First-principles data

Task: estimate the r²SCAN with HSE06 band edges result for an interstitial aluminum atom (Al_i) in wurtzite gallium mononitride (P6_3mc) (best-case growth conditions for incorporation, μ_Al = -1.96 eV with the elemental standard state as zero) (remark: a lower state may be missing; not checked against measurements).
Answer: formation energy (charge +2, Fermi level at VBM) 3.08 eV and formation energy (charge +1, Fermi level at VBM) 5.37 eV

Task: estimate the PBE0-D3(BJ)//ωB97X-D3(BJ) result for the gas-phase dissociative ionization e⁻ + 1-C4F8 → CF2CFCF2CF2 + F⁺ + 2 e⁻ (parent molecule: octafluoro-1-butene).
Answer: reaction threshold energy from thermochemistry at 0 K 22.60 eV

Task: estimate the r²SCAN-D4//ωB97X-D3(BJ) result for the gas-phase dissociative ionization e⁻ + CF2CFCF2 → CF2=C=CF2 + F⁺ + 2 e⁻ (parent molecule: pentafluoroallyl radical) (remark: not checked against measurements).
Answer: reaction threshold energy from thermochemistry at 0 K 20.45 eV

Task: estimate the r²SCAN+rVV10 result for a surface O atom (bonded to 2 Hf, and to Si of the adsorbate; 0.1 Å above the adsorbate-free surface's top heavy atom) beside the adsorbed product of the step SiMe3(NMe2) → SiMe3* + NMe2* on clean (-111)-oriented monoclinic HfO2 surface (coverage 0.76 × 10¹⁴ cm⁻²) (remark: the product may have lower forms).
Answer: distance from O to its nearest bonded Hf neighbour 2.17 angstrom, d_max(O–Hf) 2.20 angstrom and d(O–Si_ads) 1.66 angstrom

Q: What does harmonic transition-state theory on optB88-vdW//rev-vdW-DF2 give for AlHF* → AlF* + H* on Al/Ir-terminated IrAl(110) (remark: the same calculation in rev-vdW-DF2 missed its lab check on barriers; a bond is so stretched that an adsorbate may be little more than its pieces)?
A: The lg(k_fwd/s⁻¹) at 200 °C is 12.1, the lg(k_fwd/s⁻¹) at 300 °C is 12.3 and the lg(k_fwd/s⁻¹) at 400 °C is 12.4.

Q: What does B2GP-PLYP-D3(BJ)//ωB97X-D3(BJ) give for the gas-phase dissociative electron attachment e⁻ + ZrCpH2 → ZrCpH⁻ + H (remark: not checked against measurements; a ground state's spin is unsure)?
A: The reaction threshold energy from thermochemistry at 0 K is 2.43 eV.

Task: estimate the rev-vdW-DF2//r²SCAN+rVV10 result for the reaction Ni* + 2 F* + Al(CH3)3(g) → Ni vacancy + NiF(CH3)(g) + AlF(CH3)2(g) at a top Ni atom (originally bonded to 5 F) on (110) NiF2 surface (simulation cell with a 1.20 nm² cross-section parallel to the surface) (remark: r2SCAN+rVV10 missed its lab check on which materials etch).
Answer: overall ΔE per removed atom 3.27 eV

Task: estimate the r²SCAN with spin–orbit coupling + Boltzmann transport with a constant mean free path result for RbC8 (Fddd) (r2SCAN structure, axes a < b < c) (remark: the same calculation in r2SCAN missed its lab check; so anisotropic that a polycrystal's value can lie far from the mean).
Answer: initial slope dρ_H/dB of the ordinary Hall resistivity for B ∥ a at 295 K (negative if electron-like) -13.1 ×10⁻¹⁰ m³/C, ordinary Hall effect (OHE) coefficient in a weak b-axis magnetic field at 295 K (negative for electrons) 0.195 ×10⁻¹⁰ m³/C, ordinary weak-field Hall coefficient at 295 K with the field along the c axis (negative for electron-like carriers) 0.947 ×10⁻¹⁰ m³/C and low-field ordinary Hall constant at 295 K, averaged over field directions (positive if hole-like) -3.99 ×10⁻¹⁰ m³/C

Task: estimate the r²SCAN+rVV10 result for MoO2Cl2 adsorbed on TiN(111) capped with a complete NH layer in place of the next N layer (cell footprint 0.93 nm²) (remark: crowded by its periodic images; the adsorbed molecule is an ion).
Answer: shift in the slab cell's dipole moment caused by adsorption (positive end towards vacuum counted as positive) -1.22 e Å, adsorption-induced work function change 2.37 eV, zero-point energy correction to the adsorption energy 0.00 eV and harmonic adsorption entropy at 250 °C and 1 bar -154 J/(mol K)

Q: What does RPBE//rev-vdW-DF2 give for H scission step BH2OC(CH3)(CHC(CH3)(O))* → BHOC(CH3)(CHC(CH3)(O))* + H* on the (321) facet of Mo (remark: not checked against measurements)?
A: The ΔE_rxn (species adsorbed separately) is -0.68 eV.

Q: What does RPBE-D3//r²SCAN+rVV10 give for SO2 adsorbed on Si(100)-(2×1), with one H on each dimer atom (coverage 0.85 per nm², intact) (remark: not checked against measurements; at best metastable, as a reacted form is lower in r2SCAN+rVV10)?
A: The E_ads (negative for stable adsorption) is -0.21 eV.

Q: What does a collision-limit estimate on CCSD(T)//PBE0-D3(BJ) give for the gas-phase reaction ZnMe2(NH3) → ZnMe2 + NH3 (remark: not checked against measurements)?
A: The upper bound on log10(k∞/s⁻¹) at 200 °C is 12.1, the upper bound on log10(k∞/s⁻¹) at 300 °C is 12.6 and the upper bound on log10(k∞/s⁻¹) at 400 °C is 13.0.

Q: What does LAK on r²SCAN geometries give for a Ga atom (bonded to 4 O at 1.77 to 1.93 Å) in amorphous InGaZnO4 of low density (5.24 g/cm³) (defect-free, quenched sample 1) (remark: such values missed their lab check; a learned potential made the glass; the sign means little, as η is near 1)?
A: The C_Q(⁷¹Ga) is 22.3 MHz.

Q: What does B2GP-PLYP-D3(BJ)//ωB97X-D3(BJ) give for the gas-phase dissociative ionization e⁻ + PH2Cl → PH2⁺ + Cl + 2 e⁻ (remark: not checked against measurements)?
A: The reaction threshold energy from thermochemistry at 0 K is 13.01 eV.

Task: estimate the HSE06 on r²SCAN geometries result for substitutional Ca solute on the In site at the (0001) growth fault (I1) in indium mononitride (P6_3mc) (defect charge of -1) (remark: not checked against measurements).
Answer: dopant segregation energy at the site closest to the fault plane, taken from the side of the polar fault with the lower dopant energy, negative values meaning segregation is favored 0.070 eV and minimum segregation energy over sites near the planar fault, for the side of the polar fault on which the defect has the lower energy, negative if bound to the fault -0.004 eV

Task: estimate the HSE06 (relaxed in HSE06) result for oxygen interstitial (O_i) in a-In-Ga-Zn-O with In:Ga:Zn = 3:2:1 (site where it relaxes to a peroxide ion in the 0 charge state, with one O coordinated to In at 2.10 and 2.12 Å and the other to Zn at 2.18 Å and In at 2.21 Å) (remark: a learned potential made the glass; not checked against measurements, and a related check on crystals missed; one site in one model; a lower form of another sort isn't counted).
Answer: charge-state transition level (-/0) under the CBM 0.42 eV, charge-state transition level (2-/-) under the CBM 1.29 eV, charge-state transition level (-/0) referenced to the VBM 1.87 eV and charge-state transition level (2-/-) referenced to the VBM 1.00 eV